Calculated properties

compound, system, method, remark, result
the aqueous cleavage of the Si-O bond of Si(OH)2F-OSi(OH)3 (a cluster model of SiO2) by OH⁻, "6 further explicit waters, etchant at 1 mol/L, associative path", ωB97M-V/SMD//B3LYP-D4, this method missed its lab check; the change with temperature is unreliable, "ΔG‡(80 °C, largest rise from reactants or any earlier minimum) 43.2 kJ/mol; log10(k_Eyring/s⁻¹) per bond at 80 °C with 1 mol/L etchant 6.5"
acid hydrolysis of the Si–C bond in Si(CH2SiH3)F2-CH2SiH3 (a cluster model of SiC or SiCO) by H3O⁺ in aqueous solution, "3 additional explicit water molecules, 1 M etchant, direct pathway without adduct formation", ωB97M-V/SMD//B3LYP-D4, "this method missed its lab check; the change with temperature is unreliable; probably too high, as the hydronium must stay beside the bond", "ΔG‡(80 °C, largest rise from reactants or any earlier minimum) 200.7 kJ/mol; log10(k_Eyring/s⁻¹) per bond at 80 °C with 1 mol/L etchant -16.8; ΔG‡(160 °C, largest rise from reactants or any earlier minimum) 215.4 kJ/mol; log10(k_Eyring/s⁻¹) per bond at 160 °C with 1 mol/L etchant -13.0"
the aqueous cleavage of the Ge-H bond of Ge(GeH3)3-H (a cluster model of germanium) by OH⁻, "3 further explicit waters, etchant at 1 mol/L, direct path with no adduct", ωB97M-V/SMD//B3LYP-D4, "this method missed its lab check; the change with temperature is unreliable; rough, as its top isn't a saddle; ωB97M-V's barriers for Ge and SiGe are far above those from measured etch rates", "ΔG‡(80 °C, largest rise from reactants or any earlier minimum) 138.0 kJ/mol; log10(k_Eyring/s⁻¹) per bond at 80 °C with 1 mol/L etchant -7.5"
the aqueous cleavage of the Si-H bond of Si(OH)F2-H by F⁻, "3 further explicit waters, etchant at 1 mol/L, associative path", ωB97M-V/SMD//B3LYP-D4, this method missed its lab check; the change with temperature is unreliable, "ΔG‡(80 °C, largest rise from reactants or any earlier minimum) 100.9 kJ/mol; log10(k_Eyring/s⁻¹) per bond at 80 °C with 1 mol/L etchant -2.1"
attack of the F⁻ ion on Si(SiH3)3–Cl (a cluster mimicking halogen-etched silicon) with Si–Cl bond cleavage under aqueous conditions, "no further explicit waters, etchant at 1 mol/L, direct path with no adduct", ωB97M-V/SMD//B3LYP-D4, "this method missed its lab check; the change with temperature is unreliable; rough, as its top isn't a saddle; with so few waters the separated reactants lie too high, so the etchant seems too reactive", "ΔG‡(80 °C, largest rise from reactants or any earlier minimum) 24.1 kJ/mol; log10(k_Eyring/s⁻¹) per bond at 80 °C with 1 mol/L etchant 9.3"
aqueous cleavage of the Si-O bond of Si(OSi(OH)3)(OH)2-OSi(OH)3 (a cluster model of SiO2) by OH⁻, "3 additional explicit water molecules, 1 M etchant, associative mechanism", ωB97M-V/SMD//B3LYP-D4, this method missed its lab check; the change with temperature is unreliable, "ΔG‡(80 °C, largest rise from reactants or any earlier minimum) 52.0 kJ/mol; log10(k_Eyring/s⁻¹) per bond at 80 °C with 1 mol/L etchant 5.2"
"aqueous Si–N cleavage in a silicon nitride cluster model (ring Si(OH)2NH(SiH2NH)2, site Si(OH)2-NH, etchant HF)", "3 additional explicit water molecules, 1 M etchant, associative mechanism", ωB97M-V/SMD//B3LYP-D4, this method missed its lab check; the change with temperature is unreliable; ωB97M-V's Si-N barriers are far below those from measured etch rates, "ΔG‡(80 °C, largest rise from reactants or any earlier minimum) 49.0 kJ/mol; log10(k_Eyring/s⁻¹) per bond at 80 °C with 1 mol/L etchant 5.6"
the aqueous cleavage of the Si-N bond of SiF3-NHSiH3 (a cluster model of silicon nitride) by water (helped by acetic acid), "3 further explicit waters, etchant at 1 mol/L, associative path", ωB97M-V/SMD//B3LYP-D4, this method missed its lab check; the change with temperature is unreliable; ωB97M-V's Si-N barriers are far below those from measured etch rates, "ΔG‡(80 °C, largest rise from reactants or any earlier minimum) 36.7 kJ/mol; log10(k_Eyring/s⁻¹) per bond at 80 °C with 1 mol/L etchant 7.4"
Ge–Ge oxidation in Ge(GeH3)2(OH)–GeH3 (Ge cluster model) by HO2⁻(aq), "3 additional explicit water molecules, 1 M etchant, single-step oxidation", ωB97M-V/SMD//B3LYP-D4, this method missed its lab check; the change with temperature is unreliable; ωB97M-V's barriers for Ge and SiGe are far above those from measured etch rates, "ΔG‡(80 °C, largest rise from reactants or any earlier minimum) 90.1 kJ/mol; log10(k_Eyring/s⁻¹) per bond at 80 °C with 1 mol/L etchant -0.5"
the aqueous cleavage of the Si-O bond of SiF3-OGe(OH)3 (a cluster model of SiGe's oxide) by HF, "3 further explicit waters, etchant at 1 mol/L, associative path", ωB97M-V/SMD//B3LYP-D4, this method missed its lab check; the change with temperature is unreliable, "ΔG‡(80 °C, largest rise from reactants or any earlier minimum) 44.0 kJ/mol; log10(k_Eyring/s⁻¹) per bond at 80 °C with 1 mol/L etchant 6.4"
water attack on cluster-modeled SiGe (Ge(SiH3)(OH)2-SiH3) with Ge-Si bond rupture in aqueous solution, "associative pathway in pure water, 3 extra explicit H2O", ωB97M-V/SMD//B3LYP-D4, this method missed its lab check; the change with temperature is unreliable; ωB97M-V's barriers for Ge and SiGe are far above those from measured etch rates, "ΔG‡(80 °C, largest rise from reactants or any earlier minimum) 169.1 kJ/mol; log10 of the reaction rate per bond in 1/s from the Eyring equation for pure water at 80 °C -12.1; ΔG‡(160 °C, largest rise from reactants or any earlier minimum) 183.3 kJ/mol; log10 of the reaction rate per bond in 1/s from the Eyring equation for pure water at 160 °C -9.2"
aqueous cleavage of the Ge-Si bond of Ge(OSiH3)3-SiH3 (a cluster model of SiGe under its native oxide) by HF, "3 additional explicit water molecules, 1 M etchant, direct pathway without adduct formation", ωB97M-V/SMD//B3LYP-D4, this method missed its lab check; the change with temperature is unreliable; ωB97M-V's barriers for Ge and SiGe are far above those from measured etch rates, "ΔG‡(80 °C, largest rise from reactants or any earlier minimum) 206.0 kJ/mol; log10(k_Eyring/s⁻¹) per bond at 80 °C with 1 mol/L etchant -17.6"
aqueous Si-Ge oxidation by CH3CO3H (SiGe cluster model: SiH(SiH3)2-GeH3), "3 additional explicit water molecules, 1 M etchant, single-step oxidation", ωB97M-V/SMD//B3LYP-D4, this method missed its lab check; the change with temperature is unreliable; ωB97M-V's barriers for Ge and SiGe are far above those from measured etch rates, "ΔG‡(80 °C, largest rise from reactants or any earlier minimum) 137.0 kJ/mol; log10(k_Eyring/s⁻¹) per bond at 80 °C with 1 mol/L etchant -7.4"
the aqueous cleavage of the Si-O bond of Si(CH3)3-OSiH3 (a cluster model of a low-k organosilicate) by water (helped by NH3), "3 further explicit waters, etchant at 1 mol/L, direct path with no adduct", ωB97M-V/SMD//B3LYP-D4, this method missed its lab check; the change with temperature is unreliable, "ΔG‡(80 °C, largest rise from reactants or any earlier minimum) 103.9 kJ/mol; log10(k_Eyring/s⁻¹) per bond at 80 °C with 1 mol/L etchant -2.5"
the aqueous cleavage of the Si-Br bond of SiH2(SiH3)-Br (a cluster model of silicon after a halogen's etch) by OH⁻, "3 further explicit waters, etchant at 1 mol/L, direct path with no adduct", ωB97M-V/SMD//B3LYP-D4, "this method missed its lab check; the change with temperature is unreliable; rough, as its top isn't a saddle", "ΔG‡(80 °C, largest rise from reactants or any earlier minimum) 40.1 kJ/mol; log10(k_Eyring/s⁻¹) per bond at 80 °C with 1 mol/L etchant 6.9"
"aqueous-phase Si–N bond cleavage by H2O, aided by ethylenediamine, in the SiN_x model cluster Si(NH2)2(OH)-NHSiH3", "3 additional explicit water molecules, 1 M etchant, associative mechanism", ωB97M-V/SMD//B3LYP-D4, this method missed its lab check; the change with temperature is unreliable; ωB97M-V's Si-N barriers are far below those from measured etch rates, "ΔG‡(80 °C, largest rise from reactants or any earlier minimum) 78.2 kJ/mol; log10(k_Eyring/s⁻¹) per bond at 80 °C with 1 mol/L etchant 1.3"
"MoO3 etching by aqueous HF2⁻ plus NH4⁺ (cluster MoO2(OH)-OMoO2OH, Mo-O bond broken)", "3 extra explicit H2O, [preassociated etchant] = 1 M, via initial coordination of the entering group to the metal", ωB97M-V/SMD//B3LYP-D4, "this method missed its lab check; the change with temperature is unreliable; the metal has fewer neighbors than in many solids, so may react far more easily than its film; the metal may hold too few waters; ωB97M-V's barriers on metals are below measured ones; forms with a further bridge, which can be much lower, were left out", "ΔG‡(80 °C, largest rise from reactants or any earlier minimum) 30.0 kJ/mol; log10 of the reaction rate per bond in 1/s from the Eyring equation at 80 °C with the preassociated etchant complex at 1 M 8.4"
"Sc–O bond scission in Sc(OH)F(H2O)-OSc(OH)2(H2O), a molecular model of Sc2O3, via acidic hydrolysis with H3O⁺ in water", "microsolvated by 3 additional H2O, c(etchant) = 1 mol/L, bond hydrolysis", ωB97M-V/SMD//B3LYP-D4, "this method missed its lab check; the change with temperature is unreliable; the metal has fewer neighbors than in many solids, so may react far more easily than its film; the metal may hold too few waters; ωB97M-V's barriers on metals are below measured ones; forms with a further bridge, which can be much lower, were left out", "ΔG‡(80 °C, largest rise from reactants or any earlier minimum) 62.1 kJ/mol; log10(k_Eyring/s⁻¹) per bond at 80 °C with 1 mol/L etchant 3.7; ΔG‡(160 °C, largest rise from reactants or any earlier minimum) 64.9 kJ/mol; log10(k_Eyring/s⁻¹) per bond at 160 °C with 1 mol/L etchant 5.1"
aqueous reaction of HCl with the Si model cluster SiH3-SiH3 that cleaves its Si–Si bond, "with 3 extra waters treated explicitly, 1 mol L⁻¹ preassembled etchant, direct pathway involving no adduct", ωB97M-V/SMD//B3LYP-D4, this method missed its lab check; the change with temperature is unreliable, "ΔG‡(80 °C, largest rise from reactants or any earlier minimum) 138.0 kJ/mol; log10 of the reaction rate per bond in 1/s from the Eyring equation at 80 °C with the preassociated etchant complex at 1 M -7.6"
reaction in water in which HO2⁻ retains its O–O bond while cleaving the Al–O bond of an Al(OH)2(H2O)-OAl(OH)2(H2O) cluster used to model Al2O3, "3 additional explicit water molecules, 1 M etchant, pathway in which the metal first binds the incoming group", ωB97M-V/SMD//B3LYP-D4, "this method missed its lab check; the change with temperature is unreliable; the metal has fewer neighbors than in many solids, so may react far more easily than its film; the metal may hold too few waters; ωB97M-V's barriers on metals are below measured ones; forms with a further bridge, which can be much lower, were left out", "ΔG‡(80 °C, largest rise from reactants or any earlier minimum) 50.1 kJ/mol; log10(k_Eyring/s⁻¹) per bond at 80 °C with 1 mol/L etchant 5.5"
attack of aqueous HF on Si(GeH3)2(SiH3)–H (molecular model of SiGe) with Si–H bond rupture, "3 additional explicit water molecules, 1 M etchant, associative mechanism", ωB97M-V/SMD//B3LYP-D4, this method missed its lab check; the change with temperature is unreliable, "ΔG‡(80 °C, largest rise from reactants or any earlier minimum) 98.4 kJ/mol; log10(k_Eyring/s⁻¹) per bond at 80 °C with 1 mol/L etchant -1.7"
HF2⁻-mediated Si–Ge bond scission in the SiGe model cluster SiH(OH)2-GeH3 in water, "3 additional explicit water molecules, 1 M etchant, associative mechanism", ωB97M-V/SMD//B3LYP-D4, this method missed its lab check; the change with temperature is unreliable; ωB97M-V's barriers for Ge and SiGe are far above those from measured etch rates, "ΔG‡(80 °C, largest rise from reactants or any earlier minimum) 56.1 kJ/mol; log10(k_Eyring/s⁻¹) per bond at 80 °C with 1 mol/L etchant 4.6"
the aqueous cleavage of the Si-Si bond of Si(OH)3-SiH3 (a cluster model of silicon) by HF2⁻, "4 further explicit waters, etchant at 1 mol/L, associative path", ωB97M-V/SMD//B3LYP-D4, this method missed its lab check; the change with temperature is unreliable, "ΔG‡(80 °C, largest rise from reactants or any earlier minimum) 59.7 kJ/mol; log10(k_Eyring/s⁻¹) per bond at 80 °C with 1 mol/L etchant 4.0"
aqueous cleavage of the Si-O bond of Si(OH)2-O in the ring Si(OH)2O(Si(OH)2O)3 (a cluster model of SiO2) by water, "associative pathway in pure water, 3 extra explicit H2O", ωB97M-V/SMD//B3LYP-D4, this method missed its lab check; the change with temperature is unreliable, "ΔG‡(80 °C, largest rise from reactants or any earlier minimum) 84.9 kJ/mol; log10 of the reaction rate per bond in 1/s from the Eyring equation for pure water at 80 °C 0.3; ΔG‡(160 °C, largest rise from reactants or any earlier minimum) 100.9 kJ/mol; log10 of the reaction rate per bond in 1/s from the Eyring equation for pure water at 160 °C 0.8"
aqueous cleavage of the Si-O bond of Si(CH2NH2)(OH)2-OSiH3 (a cluster model of a low-k film or a silane's monolayer) by acid hydrolysis with H3O⁺, "3 additional explicit water molecules, 1 M etchant, associative mechanism", ωB97M-V/SMD//B3LYP-D4, this method missed its lab check; the change with temperature is unreliable, "ΔG‡(80 °C, largest rise from reactants or any earlier minimum) 71.6 kJ/mol; log10(k_Eyring/s⁻¹) per bond at 80 °C with 1 mol/L etchant 2.3; ΔG‡(160 °C, largest rise from reactants or any earlier minimum) 74.5 kJ/mol; log10(k_Eyring/s⁻¹) per bond at 160 °C with 1 mol/L etchant 4.0"
the aqueous cleavage of the Si-O bond of SiH2(OSiH3)-OSiH3 (a cluster model of hydrogen silsesquioxane) by HF, "3 further explicit waters, etchant at 1 mol/L, associative path", ωB97M-V/SMD//B3LYP-D4, this method missed its lab check; the change with temperature is unreliable, "ΔG‡(80 °C, largest rise from reactants or any earlier minimum) 61.7 kJ/mol; log10(k_Eyring/s⁻¹) per bond at 80 °C with 1 mol/L etchant 3.7"
aqueous oxidation of the Ge-H bond of GeH(GeH3)2-H (a cluster model of germanium) by H2O2 with H3O⁺, "+3 explicit H2O, [preassociated etchant] = 1 M, one-step oxidation", ωB97M-V/SMD//B3LYP-D4, this method missed its lab check; the change with temperature is unreliable; ωB97M-V's barriers for Ge and SiGe are far above those from measured etch rates, "ΔG‡(80 °C, largest rise from reactants or any earlier minimum) 133.0 kJ/mol; log10 of the reaction rate per bond in 1/s from the Eyring equation at 80 °C with the preassociated etchant complex at 1 M -6.8"
aqueous cleavage of the B-O bond of B(OH)2-OSi(OH)3 (a cluster model of borosilicate glass) by OH⁻ with N(CH3)4⁺, associative route in 1 M pre-associated etchant with 3 extra explicit solvent waters, ωB97M-V/SMD//B3LYP-D4, this method missed its lab check; the change with temperature is unreliable, "ΔG‡(80 °C, largest rise from reactants or any earlier minimum) 35.3 kJ/mol; log10 of the reaction rate per bond in 1/s from the Eyring equation at 80 °C with the preassociated etchant complex at 1 M 7.7"
the aqueous cleavage of the Si-Si bond of Si(SiH3)2(OH)-SiH3 (a cluster model of silicon) by water (helped by F⁻), "3 further explicit waters, etchant at 1 mol/L, direct path with no adduct", ωB97M-V/SMD//B3LYP-D4, this method missed its lab check; the change with temperature is unreliable, "ΔG‡(80 °C, largest rise from reactants or any earlier minimum) 93.7 kJ/mol; log10(k_Eyring/s⁻¹) per bond at 80 °C with 1 mol/L etchant -1.0"
aqueous cleavage of the Si-O bond of Si(CH3)3-OSiH3 (a cluster model of a low-k organosilicate) by water (helped by NH4⁺), "3 additional explicit water molecules, 1 M etchant, direct pathway without adduct formation", ωB97M-V/SMD//B3LYP-D4, this method missed its lab check; the change with temperature is unreliable, "ΔG‡(80 °C, largest rise from reactants or any earlier minimum) 130.5 kJ/mol; log10(k_Eyring/s⁻¹) per bond at 80 °C with 1 mol/L etchant -6.4"
wet chemical oxidation of the Si-Ge bond in SiGe (cluster model SiF3-GeH3) by HO2⁻ in water, "3 additional explicit water molecules, 1 M etchant, stepwise oxidation", ωB97M-V/SMD//B3LYP-D4, this method missed its lab check; the change with temperature is unreliable; ωB97M-V's barriers for Ge and SiGe are far above those from measured etch rates, "ΔG‡(80 °C, largest rise from reactants or any earlier minimum) 43.5 kJ/mol; log10(k_Eyring/s⁻¹) per bond at 80 °C with 1 mol/L etchant 6.4"
the aqueous cleavage of the Si-O bond of Si(OH)3-OSiH3 (a cluster model of SiO2) by acid hydrolysis with H3O⁺, "2 further explicit waters, etchant at 1 mol/L, associative path", ωB97M-V/SMD//B3LYP-D4, "this method missed its lab check; the change with temperature is unreliable; probably too high, as the hydronium must stay beside the bond", "ΔG‡(80 °C, largest rise from reactants or any earlier minimum) 89.5 kJ/mol; log10(k_Eyring/s⁻¹) per bond at 80 °C with 1 mol/L etchant -0.4; ΔG‡(160 °C, largest rise from reactants or any earlier minimum) 103.6 kJ/mol; log10(k_Eyring/s⁻¹) per bond at 160 °C with 1 mol/L etchant 0.5"